Computed values

monoclinic (B3P4H16)(BF4) (No. 8), (001) surface by r2SCAN+rVV10 (remark: may be polar) → surface energy per unit area 0.52 J/m^2
cubic LiAgGe2Cl6(100) slab (No. 205) by r²SCAN → surface energy per unit area 0.12 J/m^2
tetragonal LiGaAs4(103) slab (No. 76) by r²SCAN (remark: may be polar) → surface energy per unit area 0.58 J/m^2
trigonal Cs3H2I(11-21) slab (No. 164) by r2SCAN+rVV10 → surface energy per unit area 0.23 J/m^2
tetragonal Pt2Be2Tl(001) slab (No. 139) by r²SCAN (remark: perhaps lowered by a distortion) → surface energy per unit area 0.36 J/m^2
orthorhombic Cs4GaAlSb4(100) slab (No. 62) by r²SCAN → surface energy per unit area 0.20 J/m^2
Mn3Co3Ge2P (P-62m), (20-21) surface by r²SCAN → surface energy per unit area 1.51 J/m^2
Ca4Zn2Te3 (P-3m1), (01-13) surface by r2SCAN+rVV10 → surface energy per unit area 0.53 J/m^2